Simulation summary

hexagonal-diamond Ge, N on a lattice site, 1 in 48 by PET-OMat-S (machine-learned potential) => substitutional energy 1.86 eV
B2 CoAl, Co-site Sb, 1 in 16 by DFT (r2SCAN) (remark: doubtful: two programs disagree under PBEsol) => substitutional energy 4.10 eV
Li3NbO4 (P2/c, no. 13), Li-site Pb (site 2 of 3), 1 in 12 by MACE-MPA-0 (machine-learned potential) => substitutional energy 5.00 eV
ordered Mg0.25Cd0.75Se0.25Te0.75 (Amm2, no. 38), Se-site Sb, 1 in 4 by DFT (PBEsol) => substitutional energy 1.93 eV
delafossite ScCuO2 (R-3m, no. 166), Cu-site Pt, 1 in 7 by SevenNet-0+D3(BJ) (machine-learned potential) => substitutional energy 1.02 eV
kesterite-type Cu2ZnGeS4, Zn-site Pb, 1 in 5 by hybrid DFT (HSE06) (remark: doubtful: it includes the strain energy of another functional's geometry) => substitutional energy 2.09 eV
TiTa2Mo6 (P-31m, no. 162), Mo-site Cr, 1 in 18 by r²SCAN+rVV10 => substitutional energy 0.79 eV
TaNi2Al5 (I4/mmm, no. 139), Ta-site Zr, 1 in 5 by SevenNet-l3i5 (machine-learned potential) => substitutional energy -0.96 eV
In7P4As2Sb (Imm2, no. 44), In-site Sn (site 6 of 7), 1 in 14 by r²SCAN+SOC (remark: doubtful: it includes the strain energy of another functional's geometry) => substitutional energy 1.36 eV
CaTiN2 (Pmmn, no. 59), N-site Si (6-fold site), 1 in 16 by PET-OMat-S+D3(BJ) (machine-learned potential) => substitutional energy 4.81 eV
chalcopyrite MgSiAs2 (I-42d, no. 122), Mg-site Y, 1 in 16 by optB88-vdW (remark: doubtful: it includes the strain energy of another functional's geometry) => substitutional energy 0.58 eV
Mg3ZrCu4 (R-3m, no. 166), Zr-site Sc, 1 in 4 by hybrid DFT (HSE06) (remark: doubtful: it includes the strain energy of another functional's geometry) => substitutional energy -0.34 eV
M'-YTaO4 (P2/c, no. 13), Y-site Pb, 1 in 4 by DFT (r2SCAN) => substitutional energy 8.39 eV
Sn5BiSb4 (Fmmm, no. 69), Sn-site In (next to 1 Bi and 5 Sb), 1 in 15 by DFT-LDA (remark: doubtful: it includes the strain energy of another functional's geometry) => substitutional energy 0.02 eV
KCuS (Pnma), I substituting for S, 1 in 8 by DFT-LDA (remark: doubtful: it includes the strain energy of another functional's geometry) => substitutional energy 1.78 eV
ordered In0.125Al0.875As (R3m, no. 160), Al-site Ga (site 2 of 7), 1 in 21 by OFR2 (remark: doubtful: it includes the strain energy of another functional's geometry) => substitutional energy 0.34 eV